Calculated properties

SrCuIn5 [P4/nmm] / r²SCAN / calculated density 6.57 g/cc / energy relative to competing phases 80 meV/atom / cohesive energy 2.76 eV/atom / total DOS at the Fermi energy 0.40 per eV per atom
Bi2GaGe [No. 6] / r2SCAN+rVV10 / calculated density 7.62 g/cc / energy relative to competing phases 49 meV/atom / cohesive energy 3.00 eV/atom / total DOS at the Fermi energy 0.10 per eV per atom